Simulation summary

Q: What does r2SCAN+D4 give for AuSe (space group C2/m)?
A: The E_form is -0.08 eV/atom.
Measurements on AuSe (α, C2/m) find a formation enthalpy of -1.9 kcal/mol (298 K).